Computed values

[DFT (r2SCAN)] Hg2STe [No. 186] (remark: without LO-TO splitting): top optical phonon = 254 cm-1